First-principles data

r2SCAN meta-GGA predicts that C on As's site at the As core of the Frank partial of vacancy type in GaAs in F-43m (Burgers vector 1/3⟨111⟩, line along ⟨110⟩, fault plane (111), lowest core structure found, one defect per 16.0 Å of line) (remark: this method missed its lab check in Si; includes the potential of a charged line, which depends on the cell) has a dislocation binding energy for a Fermi level 0.09 eV above the valence band maximum, positive if attractive of 1.08 eV and a dislocation binding energy for a Fermi level 0.85 eV above the valence band maximum, positive if attractive of 0.55 eV.
r2SCAN meta-GGA gives substitutional Mg on the Al site at the Al-core 30° Shockley partial in AlSb in F4̄3m, No. 216 (Burgers vector 1/6⟨112⟩, line along ⟨110⟩, glide plane (111), core structure: glide set, with its core atoms paired along the line, one defect per 17.5 Å of line) (remark: this method missed its lab check in Si; includes the potential of a charged line, which depends on the cell) a defect–dislocation interaction energy at defect charge q = -1, with attraction counted as positive of 0.14 eV.